## formation of Si(OH)(NH$_{2}$)$_{2}$(OP(O)(OH)$_{2}$) and SiH$_{3}$(NH$_{2}$) from Si(OH)(NH$_{2}$)$_{2}$(NHSiH$_{3}$) and H$_{3}$PO$_{4}$ in water, 1 mol dm⁻³ in pure water, undissociated forms, no explicit solvent
LC-ωPBE-D3(BJ)/SMD//B3LYP-D4 results
remark: checked against only a few measurements
free-energy change ΔG from reactants to products at 25 °C: -65.9 kJ/mol

## process HF + SiH(GeH$_{3}$)$_{3}$ → SiF(GeH$_{3}$)$_{3}$ + H$_{2}$ in the aqueous phase, 1 mol dm⁻³ in pure water, undissociated forms, no explicit solvent
DLPNO-CCSD(T)/CBS//B3LYP-D4 plus ωB97M-V/SMD solvation results
remark: checked against only a few measurements; the continuum hydrates HF too weakly
free-energy change ΔG from reactants to products at 25 °C: -68.4 kJ/mol

## the aqueous reaction H2O + SiH(OH)2(GeH3) → Si(OH)3(GeH3) + H2, undissociated molecules at 1 mol/L in pure water, no explicit solvent
LC-ωPBE-D3(BJ)/SMD//B3LYP-D4 results
remark: checked against only a few measurements
free-energy change ΔG from reactants to products at 25 °C: -85.9 kJ/mol

## aqueous reaction HOOCCOOH + In(OH)2(OGa(OH)2(H2O))(H2O) → In(OH)2(OC(O)(C(O)(OH)))(H2O) + Ga(OH)3(H2O), 1 mol dm⁻³ in pure water, undissociated forms, no explicit solvent
LC-ωPBE-D3(BJ)/SMD//B3LYP-D4 results
remark: checked against only a few measurements
free-energy change ΔG from reactants to products at 25 °C: -7.3 kJ/mol

## the aqueous reaction Si(OH)(CH3)2(OSiH3) + H2O → Si(OH)2(CH3)2 + SiH3(OH), undissociated molecules at 1 mol/L in pure water, no explicit solvent
DLPNO-CCSD(T)/CBS//B3LYP-D4 plus ωB97M-V/SMD solvation results
remark: checked against only a few measurements
free-energy change ΔG from reactants to products at 25 °C: 8.8 kJ/mol

## aqueous reaction H2O + H8O12Si4 (SMILES O[Si]1(O)O[Si](O)(O)O[Si](O)(O)O[Si](O)(O)O1) → Si(OH)3(OSi(OH)2(OSi(OH)2(OSi(OH)3))), 1 mol dm⁻³ in pure water, undissociated forms, no explicit solvent
DLPNO-CCSD(T)/CBS//B3LYP-D4 plus ωB97M-V/SMD solvation results
remark: checked against only a few measurements
free-energy change ΔG from reactants to products at 25 °C: 18.5 kJ/mol

## process CH$_{3}$C(O)OOH + Ge(OH)$_{3}$(SnH$_{3}$) → CH$_{3}$COOH + Ge(OH)$_{3}$(OSnH$_{3}$) in the aqueous phase, 1 mol dm⁻³ in pure water, undissociated forms, no explicit solvent
ωB97M-V/SMD//B3LYP-D4 results
remark: checked against only a few measurements
free-energy change ΔG from reactants to products at 25 °C: -357.0 kJ/mol
Δ$_{r}$E (electronic): -362.0 kJ/mol

## process Si(OH)$_{3}$(NH$_{2}$) + H$_{2}$O → NH$_{3}$ + Si(OH)$_{4}$ in the aqueous phase, 1 mol dm⁻³ in pure water, undissociated forms, no explicit solvent
ωB97M-V/C-PCM//B3LYP-D4 results
remark: checked against only a few measurements
free-energy change ΔG from reactants to products at 25 °C: -50.0 kJ/mol

## the aqueous reaction Br2 + InCl2(AsH2)(H2O) → AsH2Br + InBrCl2(H2O), undissociated molecules at 1 mol/L in pure water, no explicit solvent
PBE0-D3(BJ)/SMD//B3LYP-D4 results
remark: checked against only a few measurements
free-energy change ΔG from reactants to products at 25 °C: -181.8 kJ/mol

## the aqueous reaction H2O + Ta(O)(OH)2(OTa(O)(OH)2) → Ta(O)(OH)3 + Ta(O)(OH)3, undissociated molecules at 1 mol/L in pure water, no explicit solvent
r2SCAN-D4/SMD//B3LYP-D4 results
remark: checked against only a few measurements
free-energy change ΔG from reactants to products at 25 °C: 5.2 kJ/mol

## process HF + SiH(OH)$_{2}$(GeH$_{3}$) → SiF(OH)$_{2}$(GeH$_{3}$) + H$_{2}$ in the aqueous phase, 1 mol dm⁻³ in pure water, undissociated forms, no explicit solvent
r2SCAN-D4/SMD//B3LYP-D4 results
remark: checked against only a few measurements; the continuum hydrates HF too weakly
free-energy change ΔG from reactants to products at 25 °C: -133.7 kJ/mol

## the aqueous reaction H2O2 + Ga(OH)2(AsH2)(H2O) → H2O + Ga(OH)2(OAsH2)(H2O), undissociated molecules at 1 mol/L in pure water, no explicit solvent
ωB97M-V/C-PCM//B3LYP-D4 results
remark: checked against only a few measurements
free-energy change ΔG from reactants to products at 25 °C: -293.4 kJ/mol

## process HF + Si(OH)$_{2}$(OSiH$_{3}$)(CH$_{2}$NH$_{2}$) → SiF(OH)$_{2}$(CH$_{2}$NH$_{2}$) + SiH$_{3}$(OH) in the aqueous phase, 1 mol dm⁻³ in pure water, undissociated forms, no explicit solvent
r2SCAN-D4/SMD//B3LYP-D4 results
remark: checked against only a few measurements; the continuum hydrates HF too weakly
free-energy change ΔG from reactants to products at 25 °C: -42.2 kJ/mol

## [SiH$_{2}$(OH)(BH$_{3}$)]⁻ + H$_{2}$O → [BH$_{4}$]⁻ + SiH$_{2}$(OH)$_{2}$ (in water), 1 mol dm⁻³ in pure water, undissociated forms, no explicit solvent
PBE0-D3(BJ)/SMD//B3LYP-D4 results
remark: checked against only a few measurements
free-energy change ΔG from reactants to products at 25 °C: -87.7 kJ/mol

## the aqueous reaction H2O + H12N4O2Si4 (SMILES O[Si]1(O)N[SiH2]N[SiH2]N[SiH2]N1) → Si(OH)3(NHSiH2NHSiH2NHSiH2NH2), undissociated molecules at 1 mol/L in pure water, no explicit solvent
ωB97M-V/SMD//B3LYP-D4 results
remark: checked against only a few measurements
free-energy change ΔG from reactants to products at 25 °C: -14.1 kJ/mol
Δ$_{r}$E (electronic): -52.4 kJ/mol

## the aqueous reaction SiF2(SiH3)2 + NH3 → SiF2(NH2)(SiH3) + SiH4, undissociated molecules at 1 mol/L in pure water, no explicit solvent
ωB97M-V/SMD//B3LYP-D4 results
remark: checked against only a few measurements
free-energy change ΔG from reactants to products at 25 °C: -93.8 kJ/mol
Δ$_{r}$E (electronic): -86.1 kJ/mol

## aq. reaction forming BF(OH)$_{2}$ plus Si(OH)$_{4}$ from H$_{2}$O plus Si(OH)$_{3}$(OBF(OH)), 1 mol dm⁻³ in pure water, undissociated forms, no explicit solvent
r2SCAN-D4/SMD//B3LYP-D4 results
remark: checked against only a few measurements
free-energy change ΔG from reactants to products at 25 °C: -11.1 kJ/mol

## process CH$_{3}$C(O)OOH + Si(GeH$_{3}$)(SiH$_{3}$)$_{2}$(SiH$_{2}$OH) → CH$_{3}$COOH + Si(GeH$_{3}$)(SiH$_{3}$)$_{2}$(OSiH$_{2}$OH) in the aqueous phase, 1 mol dm⁻³ in pure water, undissociated forms, no explicit solvent
PBE0-D3(BJ)/SMD//B3LYP-D4 results
remark: checked against only a few measurements
free-energy change ΔG from reactants to products at 25 °C: -472.5 kJ/mol

## process HF + Ge(OH)(GeH$_{3}$)$_{3}$ → GeH$_{4}$ + GeF(OH)(GeH$_{3}$)$_{2}$ in the aqueous phase, 1 mol dm⁻³ in pure water, undissociated forms, no explicit solvent
r2SCAN-D4/SMD//B3LYP-D4 results
remark: checked against only a few measurements; the continuum hydrates HF too weakly
free-energy change ΔG from reactants to products at 25 °C: -45.5 kJ/mol

## aqueous process yielding Si(OH)$_{2}$(CH$_{2}$SiH$_{3}$)(OP(O)(OH)$_{2}$) + SiH$_{3}$(OH) from H$_{3}$PO$_{4}$ + Si(OH)$_{2}$(OSiH$_{3}$)(CH$_{2}$SiH$_{3}$), 1 mol dm⁻³ in pure water, undissociated forms, no explicit solvent
PBE0-D3(BJ)/SMD//B3LYP-D4 results
remark: checked against only a few measurements
free-energy change ΔG from reactants to products at 25 °C: 6.8 kJ/mol

## aqueous reaction Si(OH)2(OSiH3)(C(CH3)3) + H2O → Si(OH)3(C(CH3)3) + SiH3(OH), 1 mol dm⁻³ in pure water, undissociated forms, no explicit solvent
DLPNO-CCSD(T)/CBS//B3LYP-D4 plus ωB97M-V/SMD solvation results
remark: checked against only a few measurements
free-energy change ΔG from reactants to products at 25 °C: 7.7 kJ/mol

## the aqueous reaction HCl + Si(OH)3(OB(OH)2) → BCl(OH)2 + Si(OH)4, undissociated molecules at 1 mol/L in pure water, no explicit solvent
PBE0-D3(BJ)/SMD//B3LYP-D4 results
remark: checked against only a few measurements
free-energy change ΔG from reactants to products at 25 °C: 21.2 kJ/mol

## process CH$_{3}$C(O)OOH + GeH$_{2}$(OH)(GeH$_{3}$) → CH$_{3}$COOH + GeH$_{2}$(OH)(OGeH$_{3}$) in the aqueous phase, 1 mol dm⁻³ in pure water, undissociated forms, no explicit solvent
ωB97M-V/C-PCM//B3LYP-D4 results
remark: checked against only a few measurements
free-energy change ΔG from reactants to products at 25 °C: -368.9 kJ/mol

## process H$_{2}$O + Ge(SiH$_{3}$)$_{3}$(SiH$_{2}$OH) → SiH$_{2}$(OH)$_{2}$ + GeH(SiH$_{3}$)$_{3}$ in the aqueous phase, 1 mol dm⁻³ in pure water, undissociated forms, no explicit solvent
PBE0-D3(BJ)/SMD//B3LYP-D4 results
remark: checked against only a few measurements
free-energy change ΔG from reactants to products at 25 °C: -71.8 kJ/mol

## formation of Si(OH)$_{2}$(NH$_{2}$)(OP(O)(OH)$_{2}$) and NH$_{3}$ from Si(OH)$_{2}$(NH$_{2}$)$_{2}$ and H$_{3}$PO$_{4}$ in water, 1 mol dm⁻³ in pure water, undissociated forms, no explicit solvent
PBE0-D3(BJ)/SMD//B3LYP-D4 results
remark: checked against only a few measurements
free-energy change ΔG from reactants to products at 25 °C: -55.2 kJ/mol

## process HCl + Ge(OH)$_{3}$(SGeH$_{3}$) → GeCl(OH)$_{3}$ + SH(GeH$_{3}$) in the aqueous phase, 1 mol dm⁻³ in pure water, undissociated forms, no explicit solvent
PBE0-D3(BJ)/SMD//B3LYP-D4 results
remark: checked against only a few measurements
free-energy change ΔG from reactants to products at 25 °C: -22.6 kJ/mol

## process CH$_{3}$C(O)OOH + Si(GeH$_{3}$)$_{2}$(OSiH$_{3}$)$_{2}$ → CH$_{3}$COOH + Si(GeH$_{3}$)(OGeH$_{3}$)(OSiH$_{3}$)$_{2}$ in the aqueous phase, 1 mol dm⁻³ in pure water, undissociated forms, no explicit solvent
r2SCAN-D4/SMD//B3LYP-D4 results
remark: checked against only a few measurements
free-energy change ΔG from reactants to products at 25 °C: -457.3 kJ/mol

## process HCl + S(GeH$_{3}$)(GeH$_{2}$OH) → GeH$_{2}$Cl(OH) + SH(GeH$_{3}$) in the aqueous phase, 1 mol dm⁻³ in pure water, undissociated forms, no explicit solvent
LC-ωPBE-D3(BJ)/SMD//B3LYP-D4 results
remark: checked against only a few measurements
free-energy change ΔG from reactants to products at 25 °C: -28.4 kJ/mol

## process HF + Si(GeH$_{3}$)$_{2}$(OSiH$_{3}$)$_{2}$ → SiF(GeH$_{3}$)(OSiH$_{3}$)$_{2}$ + GeH$_{4}$ in the aqueous phase, 1 mol dm⁻³ in pure water, undissociated forms, no explicit solvent
r2SCAN-D4/SMD//B3LYP-D4 results
remark: checked against only a few measurements; the continuum hydrates HF too weakly
free-energy change ΔG from reactants to products at 25 °C: -143.9 kJ/mol

## process H$_{2}$O + Si(GeH$_{3}$)$_{4}$ → Si(OH)(GeH$_{3}$)$_{3}$ + GeH$_{4}$ in the aqueous phase, 1 mol dm⁻³ in pure water, undissociated forms, no explicit solvent
PBE0-D3(BJ)/SMD//B3LYP-D4 results
remark: checked against only a few measurements
free-energy change ΔG from reactants to products at 25 °C: -23.0 kJ/mol

## process H$_{2}$O + In(OH)$_{2}$(SbH$_{2}$)(H$_{2}$O) → In(OH)$_{3}$(H$_{2}$O) + SbH$_{3}$ in the aqueous phase, 1 mol dm⁻³ in pure water, undissociated forms, no explicit solvent
LC-ωPBE-D3(BJ)/SMD//B3LYP-D4 results
remark: checked against only a few measurements
free-energy change ΔG from reactants to products at 25 °C: 48.9 kJ/mol

## aq. reaction forming Sn(OH)$_{3}$(NH$_{2}$) plus SnF(OH)$_{3}$ from HF plus Sn(OH)$_{3}$(NHSn(OH)$_{3}$), 1 mol dm⁻³ in pure water, undissociated forms, no explicit solvent
ωB97M-V/SMD//B3LYP-D4 results
remark: checked against only a few measurements; the continuum hydrates HF too weakly
free-energy change ΔG from reactants to products at 25 °C: -43.2 kJ/mol
Δ$_{r}$E (electronic): -28.4 kJ/mol